rev-vdW-DF2//r²SCAN+rVV10 gives (ethylcyclopentadienyl)(pyrrolyl)ruthenium adsorbed on a full inhibitor layer of (dimethylamino)trimethylsilane (bound by SiMe3(NMe2) + H* → SiC3H9* + C2H7N; 0.7 per nm²) on model SiOCH: methylated a-SiO₂, 2.8 Si-CH₃ nm⁻², 1.4 OH nm⁻² (surface cell area 1.45 nm²) (remark: not checked against measurements; one patch of a glass that a learned potential made; the slab may have a lower form) an adsorption energy for molecular (undissociated) adsorption, negative if favorable of -0.61 eV.